Formula & Space group & Functional & Density of states N(E) averaged over approximately E_F ± 0.2 eV [states/eV per atom] \\
\hline
tetragonal ScNiBi2 & P4/nmm & r2SCAN & 0.587 \\